DFT results

With r²SCAN molecular dynamics, we obtain for the recoil ejection of O from the surface of hydroxylated anatase TiO2(001), with 4.7 terminal OH per nm² (one trajectory with 10.4 eV imparted along the outward normal to O lying 1.62 Å below the uppermost atom and held to the surface by 2 O-Ti bonds, 1.28 nm² surface cell at 0 K) a force pulling the O back (at 4.92 fs) of 5.08 eV/Å, a force pulling the O back (at 10.56 fs) of 6.20 eV/Å, a force pulling the O back (at 16.55 fs) of 3.94 eV/Å, a force pulling the O back (at 25.43 fs) of 2.20 eV/Å, a force pulling the O back (at 37.43 fs) of 1.23 eV/Å and a force pulling the O back (at 52.43 fs) of 0.53 eV/Å.